Calculated properties

With DFT (PBEsol), we obtain for Ag2ZnSiSe2Te2 (C2) (-2% uniaxial strain along [100]) a V/N of 26.0 Å³ per atom.